compound	space group	system	theory	remark	defect formation energy [eV]
Au2RhBa5	Pbam, orthorhombic	neutral Rh vacancy defect, 32-atom cell, from the pure elements	SevenNet-0 (machine-learned potential)	-	0.59
Pt6Cu5As	Immm	neutral Pt-on-Cu antisite (site 1 of 3), 36-atom cell, from the pure elements	HSE	doubtful: it includes the strain energy of another functional's geometry	0.23
SnPb3Se4	I4/mmm, tetragonal	neutral Se vacancy defect (next to 5 Pb and 1 Sn), 32-atom cell, from the pure elements	HSE	-	2.35
PtSn3S6Te2	Cm, monoclinic	neutral Te vacancy defect (next to 1 Pt and 2 Sn), 24-atom cell, from the pure elements	GGA-PBEsol	-	0.96
Al2CuLiSe4	I-4, tetragonal	neutral Li vacancy defect, 64-atom cell, from the pure elements	HSE	doubtful: it includes the strain energy of another functional's geometry	3.38
AuLaN	P4/nmm, tetragonal	neutral N vacancy defect, 24-atom cell, from the pure elements	AM05	doubtful: it includes the strain energy of another functional's geometry	1.05
Mo3Ti5N4	Pmm2, orthorhombic	neutral Ti interstitial, 24-atom cell, from the pure elements	HSE	doubtful: it includes the strain energy of another functional's geometry	4.49
Mo2S3Te	P-3m1, trigonal	neutral antisite Te on the S sublattice (site 2 of 3), 36-atom cell, from the pure elements	rev-vdW-DF2	-	1.16